Calculated properties

gallium nitride, Mg_Ga-V_N complex, charge +1, spin 1/2, about Cs symmetry, nucleus: Ga with 3 N at 1.89 to 1.90 Å, with the most spin, mean of 2 alike | PBEsol on HSE06 geometries (remark: this charge is never the stable one) | quadrupole coupling eQVzz/h of ⁶⁹Ga 76.0 MHz | net spin on the atom (in its Voronoi cell) 0.164 electrons
monoclinic IGZO (P2/m), Os_Ga, Ga and Zn ordered in rows, charge +2, spin 1/2, about Cs symmetry, nucleus: Ga with 4 O at 1.87 to 1.93 Å, 3.19 Å from the atom with the most spin | PBEsol on HSE06 geometries | quadrupole coupling eQVzz/h of ⁶⁹Ga 11.8 MHz | net spin on the atom (in its Voronoi cell) -0.003 electrons
β-Ga2O3 (C2/m), F on O's site next to a vacancy of Ga, charge -1, spin 1/2, on the Ga site with 4 O at a mean 1.84 Å and the O site with 3 Ga at a mean 1.91 Å, about Cs symmetry, nucleus: Ga with 6 O at 1.96 to 2.04 Å, part of the defect, 3.71 Å from the atom with the most spin | r2SCAN on HSE06 geometries | quadrupole coupling eQVzz/h of ⁶⁹Ga 20.2 MHz | net spin on the atom (in its Voronoi cell) -0.001 electrons